Ra4NiRe2O12 (R-3m)
functional: r2SCAN+U
saturation magnetisation μ_0M_s: 0.085 T

orthorhombic Y₇AsS₅ (No. 63)
functional: r2SCAN meta-GGA
saturation magnetisation μ_0M_s: 0.026 T
spin polarization ratio at the Fermi level: 3 %

monoclinic lithium mercury iridium oxide (Li₂Hg₂IrO₆) (No. 12)
functional: r2SCAN meta-GGA
saturation magnetisation μ_0M_s: 0.084 T

triclinic thallium mercury manganese chloride (TlHgMn₂Cl₈) (No. 2)
functional: r2SCAN+U+rVV10
saturation magnetisation μ_0M_s: 0.35 T